Calculated properties

Calculations on C6H6Se4 (P21) with rVV10 yield a minimum optical phonon frequency ω_min at the Γ point (imaginary modes negative) of 28.34 cm-1. With AM05, we obtain for Ga₄AlN₂As₃ (R3m) an electronic density of states near the Fermi level (within about 0.2 eV) of 0.071 states/eV per atom. Calculations on manganese germanide (Mn₃Ge) (Pm3̄m) (+4.5% shear deformation between [001] and [110]) with DFT (r2SCAN) yield an electronic density of states near the Fermi level (within about 0.2 eV) of 0.618 states/eV per atom, an average Fermi velocity of 2.720 10⁵ m/s, a spin polarization around the Fermi energy of -36.89 % and a highest spin moment of any atom of 3.106 μ_B. Experiment gives unstrained Mn3Ge (D0_19, P63/mmc) an ordered moment of 2.4 μB (for Mn, 77 K, composition Mn3.4Ge). With hybrid DFT (HSE06), we obtain for SrCaTeO5 (Cm) an average electron effective mass of 0.59 m_e. Calculations on PNO₂F₆ (C2/m) (+1% (001) biaxial strain) with BLYP+D3(BJ) yield a calculated bandgap energy of 2.91 eV. With SevenNet-0 (machine-learned potential), we obtain for Ge₄STe₃ (R3m) a minimum optical phonon frequency ω_min at the Γ point (imaginary modes negative) of 31.06 cm-1. With MACE-MPA-0 (machine-learned potential), we obtain for the Ca-Li-In-Al compound Ca₂LiIn₃Al₄ (P4̄m2) a minimum optical phonon frequency ω_min at the Γ point (imaginary modes negative) of 26.97 cm-1. Calculations on Ti5Mo3C2N2 (C2) (+6.75% shear strain between [100] and [010]) with optB88-vdW yield an electronic density of states near the Fermi level (within about 0.4 eV) of 0.614 states/eV per atom. With DFT-PBEsol, we obtain for LaTaN₂O (Fmmm) (+1% (100) biaxial strain) an E(ε) − E(0) of 3.822 meV atom⁻¹ and an average in-plane normal stress (+ tensile, − compressive) of 4.991 GPa. Calculations on RbCd₄P₂Sb (R3̄m) with DFT-PBEsol yield a mean atomic volume of 26.6 Å³/atom. With DFT-PBEsol, we obtain for plutonium silicide (PuSi₃) (P4/mmm) a bulk modulus of 116 GPa. Calculations on BaFeSb₂O₆ (R3) with LDA+U yield a magnetic moment of 0.40 μB/atom. Calculations on iron boride (FeB₂) (Pmmn) with DFT-PBEsol yield an E_f of -0.32 eV atom⁻¹. Calculations on V4Al23 (P63/mmc) with DFT-PBEsol yield a calculated bandgap energy of 0.00 eV. With PET-MAD-S 1.6 (machine-learned potential), we obtain for the Ti-W-Re compound TiW₂Re₄ (I4mm) a minimum optical phonon frequency ω_min at the Γ point (imaginary modes negative) of 66.06 cm-1. Calculations on H₂CdF₄ (C2/m) with hybrid DFT (HSE06) yield a calculated bandgap energy of 6.69 eV.